Calculations on a C atom (bonded to 3 H and C) of intact adsorbed EtCOOH on fluorinated monoclinic HfO2(-111), with 18.3 F per nm² (coverage 0.76 per nm²) with PBEsol ΔSCF on r²SCAN+rVV10 geometries (remark: not checked against measurements; the surface is metastable, as it has a lower form; a bond of the surface opens) yield a carbon 1s core-level binding-energy shift relative to C bonded to 3 H and C in propanoic acid vapour of -0.02 eV.